Calculated properties

Task: estimate the PET-OMat-S (machine-learned potential) result for orthorhombic Nb8Co3Cu (C222).
Answer: enthalpy of formation -0.09 eV/atom

Task: estimate the OFR2 result for trigonal W2RuNi2Si4 (P3m1).
Answer: enthalpy of formation -0.08 eV/atom